Calculated properties

formula & space group & case & theory & remark & result \\
\hline
La2Mn17 & R-3m & - & DFT-PBEsol & doubtful & polycrystalline transverse sound velocity 2.877 km s⁻¹; Debye temperature derived from elastic moduli 407.9 K \\
Ti3Se4 & C2/m & -0.75% uniaxial strain along [001] & DFT-PBEsol & - & cell volume per atom 19 Å³ per atom \\